Calculated properties

RPA@r²SCAN run on cubic ordered Sr0.75Ca0.25S (No. 221) finished: formation energy = -2.53 eV/atom
LDA run on TaNbTi2C2 (P3m1) (remark: doubtful: it includes the strain energy of another functional's geometry) finished: formation energy = -0.62 eV/atom
HSE06 run on tetragonal LaAuZn2Ge (No. 107) (remark: doubtful: it includes the strain energy of another functional's geometry) finished: formation energy = -0.65 eV/atom
HSE06 run on monoclinic CaMn2As2 (No. 11) (remark: doubtful: it relaxed to a cell whose proportions differ from the given one's by over 8%) finished: formation energy = -0.76 eV/atom
LDA run on Pb2CdSSe2 (Imm2) finished: formation energy = -0.51 eV/atom
SCAN run on monoclinic Ta2V2CN (No. 6) (remark: doubtful: it includes the strain energy of another functional's geometry) finished: formation energy = -0.76 eV/atom
MS2 run on ScSeCl (Pmmn) (remark: doubtful: it includes the strain energy of another functional's geometry) finished: formation energy = -2.05 eV/atom
rSCAN run on tetragonal Mg2NiAg (No. 123) finished: formation energy = -0.15 eV/atom
LDA run on CsLi2F3 (I4/mmm) finished: formation energy = -3.03 eV/atom
rev-vdW-DF2 run on monoclinic K2HfCl2I4 (No. 12) finished: formation energy = -1.76 eV/atom
LDA run on orthorhombic TiAl2 (No. 63) (remark: doubtful: it includes the strain energy of another functional's geometry) finished: formation energy = -0.35 eV/atom
LDA run on monoclinic CaY3Pt4Zn2 (No. 5) (remark: doubtful: it includes the strain energy of another functional's geometry) finished: formation energy = -1.00 eV/atom